Simulation summary

formula  symmetry  method  shear modulus G [GPa]  Young's modulus [GPa]
lambda-MnO2  -  r2SCAN  74  183
SrZrSe3  Pnma  r2SCAN+rVV10  29  74
SrPt2O4  I41/a  r2SCAN  34  94
Lu8Y7FeO16(O2)8  Cm  r2SCAN  65  171
TaSe4  P4/mcc  PBEsol  37  90
BaSrBi3  Pnna  r2SCAN+rVV10  17  45
La5AsS4  C2/m  r2SCAN+rVV10  44  113
Tl2HfTe3  P21/m  r2SCAN  15  37
Ba3Y2O6  I4/mmm  r2SCAN+rVV10  38  101
ScNbP  Pnma  r2SCAN  96  237
Cs2TlInI6  Fm-3m  r2SCAN+rVV10  6  17
RbSbSe2  P-1  r2SCAN+rVV10  11  27